Calculated properties

Within r2SCAN, Cr2CoNi (space group Pmmm) is found to have a mean interband ε″ (800–2500 nm) of 46. Within r2SCAN, the zirconium copper arsenide Zr2CuAs3 (space group P-4m2, tetragonal) is found to have a mean interband ε″ (800–2500 nm) of 26. Within r2SCAN, Zr2Ga2Al intermetallic (space group Fdd2, orthorhombic) is found to have a mean interband ε″ (800–2500 nm) of 28. the scandium ruthenium germanide Sc3Ru2Ge3 (space group Cmcm, orthorhombic) was studied in r2SCAN, where its mean interband ε″ (800–2500 nm) equals 28.